Calculated properties

Task: estimate the r²SCAN+rVV10 result for rhombohedral CuRb3Se2 in R-3c, No. 167.
Answer: gap slope with pressure 123 meV/GPa, computed gap slope with log volume -2.28 eV, computed least direct gap slope with log volume -2.28 eV and hydrostatic bulk modulus 18.5 GPa

Q: What does r²SCAN+rVV10 give for C8H7BrO in Cc?
A: The gap slope with pressure is -76.9 meV/GPa, the computed gap slope with log volume is 0.88 eV, the computed least direct gap slope with log volume is 0.45 eV and the hydrostatic bulk modulus is 11.5 GPa.